{"compound": "β-gallia", "system": "titanium on the gallium site (TiGa), in its lowest form at each charge", "method": "DD-r2SCAN", "remark": "not checked against measurements", "transition level above valence band (+1/0) [eV]": 4.06, "pressure coefficient of the transition level's height above the valence band (+1/0) [meV/GPa]": 15, "pressure coefficient of the transition level's depth below the conduction band (+1/0) [meV/GPa]": 29}
{"compound": "Al3YN4", "space_group": "Cm, #8", "system": "interstitial cobalt atom (Co_i), an ordered alloy", "method": "r2SCAN with HSE06 band edges", "remark": "a lower state may be missing; less sure for a partly filled d or f shell; an unsure finite-size correction; a charge may not be stable; the host's gap may be too narrow", "transition level above valence band (+3/+2) [eV]": 1.13, "transition level below conduction band (+3/+2) [eV]": 2.58}
{"compound": "rhombohedral Bi2Te3", "space_group": "R-3m", "system": "B on Te's site, on the 6c site with 3 Bi + 2 Te neighbours at a mean 3.36 Å", "method": "r2SCAN+rVV10 with HSE06 band edges", "remark": "spin-orbit coupling matters here, and is left out; this method missed its lab check", "transition level above valence band (+3/-1) [eV]": 0.35, "transition level below conduction band (+3/-1) [eV]": 0.49}
{"compound": "WO3", "space_group": "P21/c", "system": "P on W's site", "method": "DD-RSH-CAM", "remark": "this method missed its lab check", "transition level above valence band (+3/+2) [eV]": 1.55, "transition level below conduction band (+3/+2) [eV]": 2.34, "transition level above valence band (+2/-1) [eV]": 2.45, "transition level below conduction band (+2/-1) [eV]": 1.44}
{"compound": "baddeleyite-type hafnium dioxide", "system": "interstitial phosphorus atom (P_i)", "method": "G0W0@r2SCAN + r2SCAN relaxation energies", "remark": "a lower state may be missing; an unsure finite-size correction; the host's gap may be too narrow; not converged with the cell's size; not checked against measurements", "transition level above valence band (+5/+3) [eV]": 1.69}
{"compound": "vacancy of Sn beside a vacancy of S in free-standing monolayer 1T-SnS2", "method": "r2SCAN+rVV10 + spin-orbit coupling", "remark": "one charge is never the lowest in HSE06 (negative U); such values missed their lab check", "transition level above valence band (+2/+1) [eV]": 0.72, "transition level below conduction band (+2/+1) [eV]": 1.23, "transition level relative to the vacuum level (+2/+1) [eV]": -6.39, "transition level above valence band (+1/0) [eV]": 0.61, "transition level below conduction band (+1/0) [eV]": 1.34, "transition level relative to the vacuum level (+1/0) [eV]": -6.50}
{"compound": "Ti adatom on free-standing monolayer GaSe", "method": "dielectric-dependent range-separated hybrid r2SCAN", "remark": "the same atoms are lower as another defect; such values missed their lab check", "transition level above valence band (+1/0) [eV]": 1.77, "transition level below conduction band (+1/0) [eV]": 1.96, "transition level relative to the vacuum level (+1/0) [eV]": -5.02, "transition level above valence band (0/-1) [eV]": 2.72, "transition level below conduction band (0/-1) [eV]": 1.02, "transition level relative to the vacuum level (0/-1) [eV]": -4.08}
{"compound": "rutile SnO2", "system": "Er-on-Sn substitution", "method": "DD-RSH-CAM", "remark": "a lower state may be missing; the carriers may be the host's own; a charge may not be stable; the host's gap may be too wide; this method missed its lab check; 4f levels left out", "transition level above valence band (+1/0) [eV]": 0.79, "transition level below conduction band (+1/0) [eV]": 3.35}
{"compound": "alpha-aluminium oxide", "system": "interstitial gold atom (Au_i), net spin 0 μB at charge +1 and 1 μB at charge 0, in a metastable form at charge 0", "method": "DD-r2SCAN", "remark": "one charge is never the lowest (negative U); it has rearranged away from the named sites", "transition level above valence band (+1/0) [eV]": 8.43, "transition level below conduction band (+1/0) [eV]": 1.72}
{"compound": "diamond cubic Si", "space_group": "Fd-3m", "system": "B on Si's site next to In on Si's site, net spin 1 μB at charge -1 and 0 μB at charge -2", "method": "DD-r2SCAN", "remark": "the pair isn't bound at some charges", "transition level above valence band (-1/-2) [eV]": 0.64, "transition level below conduction band (-1/-2) [eV]": 0.51}
{"compound": "zinc-blende aluminium arsenide", "system": "interstitial hydrogen atom (H_i), in its lowest form at each charge", "method": "HSE", "remark": "not checked against measurements", "transition level above valence band (+1/-1) [eV]": 1.04, "pressure coefficient of the transition level's height above the valence band (+1/-1) [meV/GPa]": -32, "pressure coefficient of the transition level's depth below the conduction band (+1/-1) [meV/GPa]": 12}
{"compound": "m-zirconium oxide", "system": "ruthenium on the zirconium site (RuZr)", "method": "DD-RSH-CAM", "remark": "less sure for a partly filled d or f shell", "transition level above valence band (+1/0) [eV]": 2.43, "transition level below conduction band (+1/0) [eV]": 3.86, "transition level above valence band (0/-1) [eV]": 3.25, "transition level below conduction band (0/-1) [eV]": 3.04, "transition level above valence band (-1/-2) [eV]": 4.62, "transition level below conduction band (-1/-2) [eV]": 1.67}
{"compound": "In substituting for W in free-standing monolayer 2H-WSe2", "method": "HSE", "remark": "such values missed their lab check", "transition level above valence band (0/-1) [eV]": 1.20, "transition level below conduction band (0/-1) [eV]": 0.87, "transition level relative to the vacuum level (0/-1) [eV]": -4.27}
{"compound": "zircon-type hafnium(IV) silicate", "system": "vacancy on the silicon sublattice (VSi), net spin 2 μB at charge 0 and 1 μB at charge -1", "method": "DD-r2SCAN", "remark": "the same atoms are lower as another defect", "transition level above valence band (0/-1) [eV]": 3.02, "transition level below conduction band (0/-1) [eV]": 5.57}
{"compound": "HfZrO4", "space_group": "Cmmm", "system": "Si on Zr's site", "method": "r2SCAN with HSE06 band edges + a polaron self-interaction correction", "remark": "the host's gap may be too narrow; the carriers probably lie mostly on the host's atoms", "transition level above valence band (+1/0) [eV]": 0.99, "transition level below conduction band (+1/0) [eV]": 4.30}
{"compound": "ordered In0.125Al0.875N", "space_group": "Cm, #8", "system": "sulfur on the nitrogen site (SN), an ordered alloy, on the 2a site with 4 Al neighbours at a mean 1.94 Å", "method": "HSE06 + a hydrogenic model with r2SCAN's band mass", "remark": "the host's gap may be too narrow; this method missed its lab check", "transition level above valence band (+1/0) [eV]": 4.50, "transition level below conduction band (+1/0) [eV]": 0.05}
{"compound": "interstitial oxygen in amorphous indium gallium oxide (In:Ga = 2:1)", "system": "at a site where it rests at charge 0 as a peroxide ion, with O bonded to In at 2.12 Å, In at 2.19 Å, and O bonded to In at 2.22 Å, In at 2.25 Å, In at 2.35 Å", "method": "HSE", "remark": "a learned potential made the glass; not checked against measurements, and a related check on crystals missed; one site in one model", "transition level above valence band (0/-2) [eV]": 1.79}
{"compound": "A-type lanthanum(III) oxide", "system": "carbon on the oxygen site (CO), in its lowest form at each charge", "method": "DD-r2SCAN", "remark": "not checked against measurements", "transition level above valence band (-1/-2) [eV]": 4.26, "pressure coefficient of the transition level's height above the valence band (-1/-2) [meV/GPa]": 22, "pressure coefficient of the transition level's depth below the conduction band (-1/-2) [meV/GPa]": -19}
{"compound": "Pb2ZrTiO6", "space_group": "R3m", "system": "H on O's site, on the 9b site with 1 Ti + 1 Zr neighbours at a mean 2.05 Å", "method": "DD-RSH-CAM", "remark": "this method missed its lab check", "transition level above valence band (+1/0) [eV]": 3.10, "transition level below conduction band (+1/0) [eV]": 1.29}
{"compound": "cubic diamond (carbon)", "system": "vacancy–nitrogen defect pair (VC–NC), in its lowest form at each charge", "method": "HSEsol", "transition level above valence band (+1/0) [eV]": 0.94, "pressure coefficient of the transition level's height above the valence band (+1/0) [meV/GPa]": 3, "pressure coefficient of the transition level's depth below the conduction band (+1/0) [meV/GPa]": 3}
{"compound": "alpha-quartz SiO2", "space_group": "P3221", "system": "Bi on Si's site, net spin 1 μB at charge 0 and 0 μB at charge -1", "method": "HSE", "transition level above valence band (0/-1) [eV]": 3.32, "transition level below conduction band (0/-1) [eV]": 4.50}
{"compound": "ordered Ge0.25Si0.75", "space_group": "P-4m2, #115", "system": "oxygen on the germanium site (OGe), an ordered alloy", "method": "r2SCAN with HSE06 band edges", "remark": "this method missed its lab check", "transition level above valence band (0/-1) [eV]": 0.81, "transition level below conduction band (0/-1) [eV]": 0.12}
{"compound": "interstitial Ca in amorphous SiO2", "system": "mean over cells' lowest sites", "method": "r²SCAN", "remark": "not checked against measurements; a learned potential made the glass", "transition level above valence band (+2/0) [eV]": 3.87}
{"compound": "CaF2", "space_group": "Fm-3m", "system": "S on F's site", "method": "G0W0@r2SCAN + r2SCAN relaxation energies", "remark": "the host's gap may be too narrow; not converged with the cell's size; not checked against measurements", "transition level above valence band (+1/0) [eV]": 5.05, "transition level above valence band (0/-1) [eV]": 6.34}